Formula  Case  Theory  Remark  Smallest-magnitude principal value of the HFC tensor A(¹³⁹La) [MHz]  Principal ¹³⁹La hyperfine coupling of second-largest magnitude [MHz]  Eigenvalue of the ¹³⁹La hyperfine interaction tensor with the largest absolute value [MHz]
alpha-Al₂O₃  Y_Al-La_Al complex, charge +1, spin 1/2, about C1 symmetry, nucleus: La with 10 O at 2.15 to 3.01 Å, part of the defect, 4.1 Å from the atom with the most spin  HSE06  the isotropic part lacks core polarization  -3.18  -3.78  161